[r²SCAN+rVV10] Mo(110) (clean), gain peak (mostly the symmetric C-H stretch of CH2 bonded to C and S) in the infrared difference spectrum (after less before, reacting groups only, field normal to the surface, 20 cm-1 line width) of the step EtSH → SEt* + H* (EtSH dissociates at a bond to H), in-plane cell area of 1.1 nm² (remark: not checked against measurements; the product may have lower forms): infrared intensity gained (per cell, as that of one line of the same height) = 1.6 km/mol
[r2SCAN] monoclinic ZrO2 in P21/c, Ca on Zr's site next to Si on Zr's site, charge -2, C1 symmetry, local vibrational mode: the highest of 3, mainly a stretch of O-Si (remark: its lab check passed, but had no case like this): harmonic wavenumber = 977 cm-1, harmonic wavenumber (³⁰Si in place of ²⁸Si at the defect's Si) = 971 cm-1, harmonic wavenumber (¹⁸O in place of ¹⁶O at an O 1.62 Å from the defect's Si) = 937 cm-1
[rev-vdW-DF2] CHOH_ads on iridium (100): net Bader charge on the adsorbate = -0.06 e, work function change on adsorption (one adsorbate per 1.19 nm²) = -0.05 eV, highest harmonic wavenumber of the adsorbate = 3259 cm-1
[PBE0-D3(BJ)//ωB97X-D3(BJ)] entrance-channel complex of the protolysis In(CH3)3(g) + (CH3)3CNH2(g) → In((CH3)3CNH)(CH3)2(g) + CH4(g), S = 0 (remark: not checked against measurements): enthalpy at 298 K relative to the separated reactants = -72.4 kJ/mol
[transition-state theory on PBEsol] Fe monomer at a close-packed step on Rh(100) (remark: the same calculation in r2SCAN+rVV10 missed its lab check on barriers): rate per path of descending the step by a hop (25 °C) = 3.1e-10 s⁻¹, rate per path of descending the step by a hop (100 °C) = 8.4e-06 s⁻¹, rate per path of descending the step by a hop (250 °C) = 0.97 s⁻¹, rate per path of descending the step by a hop (400 °C) = 620 s⁻¹
[PBEsol] hydroxyl-terminated monoclinic HfO2(-111) with 2.3 terminal and 2.3 bridged OH per nm², band of the bend of OH bonded to two Hf (the 3rd highest in wavenumber of 6 such; one mode per cell) at the reacting site after the step O-H* + TaCl5 → O-TaCl4* + HCl, in-plane cell area of 1.3 nm² (remark: not checked against measurements; the product may have lower forms): infrared intensity (per cell, field normal to the surface) = 10 km/mol
[optB88-vdW//rev-vdW-DF2] reaction CH4* → CH3* + H* on Si-terminated tetragonal WSi2(112) precovered with 4.8 CH3 per nm², in-plane cell area 1.24 nm² (remark: the same calculation in rev-vdW-DF2 missed its lab check on clean surfaces' barriers): activation barrier from the adsorbed reactant = 2.23 eV, reverse activation barrier from the separately adsorbed products = 1.57 eV, energy of the transition state relative to the gas-phase reactant = 2.05 eV, energy of the transition state less that on the clean surface, both relative to the gas = 0.70 eV
[r²SCAN+rVV10] α-cristobalite SiO2(101) with 4.9 single silanols per nm², band of the antisymmetric deformation of CH3 bonded to Si (4 modes per cell) at the reacting site after the step O-H* + SiMe3(OMe) → O-SiMe2(OMe)* + CH4, 1.6 nm² cell (remark: such values missed their lab check in r2SCAN+rVV10; the product may have lower forms): harmonic wavenumber (intensity-weighted mean) = 1444 cm-1, harmonic wavenumber with D in place of H = 1041 cm-1